Calculated properties

- Cs2AgGdCl6 (cesium silver gadolinium chloride) (Fm-3m, #225): r2SCAN+rVV10 spin splitting between the valence band edges 0.05 eV, opposite-spin CBM relative to the overall CBM 1.05 eV